{"compound": "SnSi3O8", "space_group": "Fmm2", "method": "PBE0@PBE", "calculated direct band gap [eV]": 6.026}